DFT results

Within PET-MAD-S 1.6 (machine-learned potential), Pt3AuSn8 (R-3, rhombohedral) is found to have a V/N of 23.7 A^3/atom.
FePdS2 (P-6m2) was studied in OFR2 (remark: doubtful), where its formation enthalpy equals -0.31 eV per atom.
TaNb2N3 (Immm, orthorhombic) was studied in r2SCAN, where its a-axis lattice constant equals 3.111 angstrom, its b lattice parameter equals 4.401 angstrom, its cell length c equals 9.431 angstrom, its volumetric mass density equals 10.52 g/cc, its avg. NN distance rNN equals 2.174 angstrom and its shortest N–neighbor distance in the first coordination shell equals 2.141 angstrom.
Ca2Co2Cu (Immm, orthorhombic) was studied in r2SCAN (remark: doubtful: the cell isn't fully relaxed), where its calculated energy band gap equals 0.00 eV.
Within AM05, SnGe (F-43m) (remark: without LO-TO splitting) is found to have an ω_max(Γ) of 228 cm⁻¹.
Y6Sc2O (Fm-3m, cubic) was studied in r2SCAN, where its near-Fermi-level density of states (DOS, window half-width ≈ 0.2 eV) equals 1.357 states/eV per atom, its Hill shear modulus equals 14.03 GPa, its Hill-averaged Young's modulus equals 38.52 GPa, its elastic stiffness constant C11 equals 54.27 GPa, its elastic stiffness constant C12 equals 48.76 GPa and its elastic stiffness constant C44 equals 34.67 GPa.
Within rVV10, Ag2IrI6 (R-3) is found to have a K0 of 25 GPa.
Ta3CrW2C3 (P3m1) was studied in SCAN (remark: doubtful: it includes the strain energy of another functional's geometry), where its formation enthalpy equals -0.28 eV per atom.
Within PBEsol, Ti4RuFe3 (I4/mmm, tetragonal) ((001) in-plane biaxial strain of -1.5%) is found to have a calculated energy band gap of 0.00 eV.
Within PBEsol, LaCuAuGa2 (I-4m2, tetragonal) is found to have a near-Fermi-level density of states (DOS, window half-width ≈ 0.2 eV) of 0.591 states/eV per atom.
FePd8Cu2 (C2/m, monoclinic) ((001) in-plane biaxial strain of +1%) was studied in HSE06, where its near-Fermi-level density of states (DOS, window half-width ≈ 0.4 eV) equals 0.390 states/eV per atom, its DOS spin polarization near EF equals -47.85 % and its maximum local spin moment equals 3.871 Bohr magnetons.
Within PBEsol, V3Fe2 (P4/mmm, tetragonal) (remark: doubtful) is found to have a DOS spin polarization near EF of 43.87 %.